DFT results

- amorphous Ru50Ta50 with one Ru atom replaced by Bi, averaged over sites: RPBE on r2SCAN geometries (remark: not checked against measurements; a learned potential made the glass; some hops differ from the host atom's; only 1 site gave a value; sites were chosen for an easy hop of the host's atom) impurity–vacancy binding energy with a neighboring V_Ru (positive values mean attraction) 0.41 eV
- amorphous Ru37Ta37N26 with one Ru atom replaced by Zr, averaged over sites: DFT-r2SCAN (remark: not checked against measurements; a learned potential made the glass; only 1 site gave a value; sites were chosen for an easy hop of the host's atom) impurity–vacancy binding energy with a neighboring V_Ru (positive values mean attraction) -0.25 eV
- amorphous Ru50Zr50 with one Ru atom replaced by Bi, averaged over sites: DFT-r2SCAN (remark: not checked against measurements; a learned potential made the glass; sites were chosen for an easy hop of the host's atom) impurity–vacancy binding energy with a neighboring V_Ru (positive values mean attraction) 0.34 eV
- amorphous Ru50Zr50 with one Ru atom replaced by In, averaged over sites: PBEsol on r2SCAN geometries (remark: not checked against measurements; a learned potential made the glass; some hops differ from the host atom's; sites were chosen for an easy hop of the host's atom) impurity–vacancy binding energy with a neighboring V_Ru (positive values mean attraction) 0.00 eV
- amorphous Ru50Ta50 with one Ru atom replaced by Hf, averaged over sites: RPBE on r2SCAN geometries (remark: not checked against measurements; a learned potential made the glass; only 1 site gave a value; sites were chosen for an easy hop of the host's atom) impurity–vacancy binding energy with a neighboring V_Ru (positive values mean attraction) 0.13 eV
- substitutional vanadium on an ruthenium site in a-Ru70Ta30, averaged over sites: PBEsol on r2SCAN geometries (remark: not checked against measurements; a learned potential made the glass; sites were chosen for an easy hop of the host's atom) impurity–vacancy binding energy with a neighboring V_Ru (positive values mean attraction) 0.10 eV, energy barrier for hopping into an adjacent Ru vacancy 0.24 eV
- amorphous Ru80P20 with one Ru atom replaced by Li, averaged over sites: PBEsol on r2SCAN geometries (remark: not checked against measurements; a learned potential made the glass; only 2 sites gave a value; sites were chosen for an easy hop of the host's atom) impurity–vacancy binding energy with a neighboring V_Ru (positive values mean attraction) 0.13 eV, energy barrier for hopping into an adjacent Ru vacancy 0.37 eV
- amorphous Ru50Zr50 with one Ru atom replaced by Sn, averaged over sites: PBEsol on r2SCAN geometries (remark: not checked against measurements; a learned potential made the glass; some hops differ from the host atom's; sites were chosen for an easy hop of the host's atom) impurity–vacancy binding energy with a neighboring V_Ru (positive values mean attraction) 0.08 eV